DFT results

| Formula | System | Theory | Remark | Lower limit of log10 of the uptake rate on Ru(0001) over that on SiOCH (150 °C) | Upper limit of log10 of the uptake rate on Ru(0001) over that on SiOCH (150 °C) |
|---|---|---|---|---|---|
| bare Ru(0001) vs. methylated a-SiO2 as a SiOCH model (2.8 nm⁻² Si-CH3, 1.4 nm⁻² OH) | initial uptake of bis(ethylcyclopentadienyl)ruthenium after the inhibitor aniline (100 Pa; a layer with a one-molecule gap in each cell wherever it stays), precursor at 10 Pa | transition-state theory on r²SCAN+rVV10 (no better than guessing on published processes) | this method missed its lab check on sticking probabilities; first steps on ideal surfaces, not a film's selectivity; one patch of a glass that a learned potential made; the limits are for a further step that takes 1 s or no time; the slab may have a lower form; this approach missed its lab check on selectivity; uptake on Ru(0001) may be too high; uptake on SiOCH is rough | 18.8 | 22.8 |